Q: What does r2SCAN give for a defect pair of a substitutional nitrogen atom and an interstitial oxygen atom (N_{Si}–Oᵢ) in Si-I (charge -1, C1 symmetry, atom: the defect's O, with 2 Si as neighbours)?
A: The bond angle θ(Si-O-Si) is 152 degrees.